Computed values

Q: What does rev-vdW-DF2//r2SCAN+rVV10 give for the reaction O-SiH(NMe2)2* + H2O + H2O → O-SiH(NMe2)(OH)* + HNMe2 + H2O (co-reactant's ligand exchange; following O-H* + SiH(NMe2)3 → O-SiH(NMe2)2* + HNMe2; the grafted Si is bonded to one O of the surface) on hydroxylated α-cristobalite SiO2(101) with 4.9 single silanols per nm² (cell cross-section 1.63 nm² parallel to the surface) (remark: r2SCAN+rVV10 missed its lab check on barriers)?
A: The activation barrier from the adsorbed state is 0.96 eV, the transition-state energy relative to the separated reactants is -0.31 eV, the reverse barrier height with respect to the products in their adsorbed state is 0.70 eV and the effective energy barrier including the desorption step (largest climb from any state to any later state) is 1.20 eV.

Task: estimate the rev-vdW-DF2//r2SCAN+rVV10 result for the reaction SiH4(g) + Cl* → SiH3* + HCl(g) (exchange with a surface group; the two bonds swap partners) at a surface Si atom on Cl-covered Si(110) (1.25 nm² cell) (remark: not checked against measurements; includes the strain of a crowded layer).
Answer: activation barrier from the adsorbed state 3.38 eV, transition-state energy relative to the separated reactants 3.22 eV, reverse barrier height with respect to the products in their adsorbed state 2.81 eV and effective energy barrier including the desorption step (largest climb from any state to any later state) 3.38 eV